Task: estimate the r2SCAN+rVV10 result for Na3La2YSe6 (C2/m).
Answer: La-site V_zz 3.17 ×10²¹ V/m², EFG asymmetry parameter η at the La site 0.34, absolute value of eQV_zz/h at the lanthanum nucleus 15.8 MHz, highest ν_NQR(La) 3.34 MHz, Y-site V_zz 1.54 ×10²¹ V/m² and EFG asymmetry parameter η at the Y site 0.19

Task: estimate the DFT-r2SCAN result for InTa(PO4)2(SO4) (Cc).
Answer: In-site V_zz 12.1 ×10²¹ V/m², EFG asymmetry parameter η at the In site 0.15, absolute value of eQV_zz/h at the indium nucleus 226 MHz, highest ν_NQR(In) 37.6 MHz, Ta-site V_zz -18.7 ×10²¹ V/m² and EFG asymmetry parameter η at the Ta site 0.52

Task: estimate the DFT-r2SCAN result for SrCuZn2 (R-3m).
Answer: Sr-site V_zz -5.99 ×10²¹ V/m², EFG asymmetry parameter η at the Sr site 0.00, absolute value of eQV_zz/h at the strontium nucleus 44.2 MHz, highest ν_NQR(Sr) 7.36 MHz, Cu-site V_zz 3.43 ×10²¹ V/m² and EFG asymmetry parameter η at the Cu site 0.00

Task: estimate the DFT-r2SCAN result for melilite-type La2Be2GeO7.
Answer: La-site V_zz -18.0 ×10²¹ V/m², EFG asymmetry parameter η at the La site 0.10, absolute value of eQV_zz/h at the lanthanum nucleus 89.8 MHz, highest ν_NQR(La) 19.2 MHz, Be-site V_zz -0.47 ×10²¹ V/m² and EFG asymmetry parameter η at the Be site 0.59